DFT results

Pt5Au (space group P-62m) was studied in DFT-PBEsol, where its calculated E_gap equals 0.00 eV.
AlInGaAsP₂ (space group C222₁) was studied in DFT-PBEsol, where its hole conductivity effective mass (directional harmonic mean) equals 0.212 m_0, its arithmetic mean of the Voigt and Reuss shear moduli equals 39.64 GPa, its E_Hill equals 100.9 GPa, its largest normal-mode wavenumber at the simulation cell's Brillouin-zone center equals 419.3 1/cm, its mixing enthalpy with respect to I4̄m2 In₂GaAsP₂ and I4̄m2 Al₂GaAsP₂ equals -0.873 meV per atom and its polycrystalline Poisson's ratio ν (Hill average) equals 0.273.
Within DFT-PBEsol, CaTl₂I₄ (space group C2/m) (uniaxial strain ε = -2.4% along [010]) (remark: without LO-TO splitting) is found to have a highest Γ-point phonon frequency of 186 1/cm.
Sc₂SiGeTe₆ (space group R3) was studied in rVV10, where its hole conductivity effective mass (directional harmonic mean) equals 0.346 m_0, its arithmetic mean of the Voigt and Reuss shear moduli equals 16.47 GPa, its E_Hill equals 41.28 GPa, its second-order elastic constant C11 equals 72.45 GPa and its second-order elastic constant C12 equals 18.47 GPa.